Calculations on Cd4SeSTe2 (space group Pm) (-2.4% (001) biaxial strain) with Stillinger-Weber (force field) yield a cell volume per atom of 29.0 Å³/atom.
With r2SCAN, we obtain for ThGe2 (thorium germanide) (space group I41/amd) (-0.75% (001) biaxial strain) an average DOS within approximately ±0.2 eV of the Fermi level of 0.466 states/eV per atom, a strain energy per atom of 0.619 meV atom⁻¹ and a mean in-plane stress σ_∥ (positive = tensile) of -0.885 GPa.
With AM05, we obtain for ZrSi3O8 (space group Fmm2) a conduction-band effective mass of 1.37 m_e.
Calculations on ZrSSe (space group P63mc) with optB88-vdW yield a calculated E_g (direct) of 1.209 eV.
Calculations on Cu3AsS4 (space group Pmn21) (+1.5% (001) biaxial strain) with PET-OMat-S (machine-learned potential) yield a strain energy per atom of 4.024 meV atom⁻¹ and a mean in-plane stress σ_∥ (positive = tensile) of 2.264 GPa.
With rVV10, we obtain for SnGe4SeTe4 (space group R3m) (-2.4% (0001) biaxial strain) a unit-cell edge length c of 57.19 angstrom, a density of 5.762 g/cm³, an average nearest-neighbor distance ⟨d_NN⟩ of 2.844 angstrom, a shortest Se nearest-neighbour distance of 2.840 angstrom, a maximum first-shell bond length around selenium of 3.211 angstrom and a strain along the (0001) plane normal of 2.985 %.
With PBEsol, we obtain for SrCaO2 (strontium calcium oxide) (space group Pnma) a density of 4.260 g/cm³, an average nearest-neighbor distance ⟨d_NN⟩ of 2.338 angstrom, a unit-cell parameter a of 6.045 angstrom, a cell length b of 3.491 angstrom, a unit-cell edge length c of 11.80 angstrom and a ⟨d⟩ from the Ca site to its 4 NNs of 2.269 angstrom.
Calculations on LuYAl2O6 (lutetium yttrium aluminum oxide) (space group R32) (at a pressure of 1.5 GPa) with rev-vdW-DF2 yield a calculated E_g of 5.28 eV.
Calculations on Li4H3O3I (space group P21/m) with MACE-MPA-0 (machine-learned potential) yield a B_0 of 19 GPa.
Calculations on the Ho-Pt-Bi compound HoPtBi (space group P42/mmc) with PBEsol yield a spin polarization near the Fermi level of -73.94 %, a highest spin moment of any atom of 3.501 Bohr magnetons and a ΔE relative to the F-43m configuration of 226.2 meV atom⁻¹.
With PET-MAD-S 1.6 (machine-learned potential), we obtain for IrPt2NiSi2 (iridium platinum nickel silicide) (space group R-3m) a cell volume per atom of 14.9 Å³/atom.
With HSE06, we obtain for Lu4Ti3O12 (space group R-3) (on the lattice of La4Ti3O12) a calculated E_g of 3.69 eV.
With WC, we obtain for LiAgSnSb2 (lithium silver tin antimonide) (space group P-4m2) a c33 of 53.34 GPa and a c44 of 16.84 GPa.
Calculations on Mg2CdZnO4 (magnesium cadmium zinc oxide) (space group P4/mmm) (-0.5% (100) biaxial strain) with PBE yield a unit-cell edge length c of 4.433 angstrom, a density of 5.481 g/cm³, an average nearest-neighbor distance ⟨d_NN⟩ of 2.216 angstrom, a shortest O nearest-neighbour distance of 2.216 angstrom, a maximum first-shell bond length around oxygen of 2.239 angstrom and a strain along the (100) plane normal of 0.489 %.
Calculations on TiMoS3 (titanium molybdenum sulfide) (space group P21/m) with PBEsol yield an E_f of -1.20 eV atom⁻¹.
Calculations on Al4As3Sb (space group Cm) (+4.5% biaxial strain in the (010) plane) with GFN1-xTB (tight binding) yield a cell volume per atom of 23.9 Å³/atom.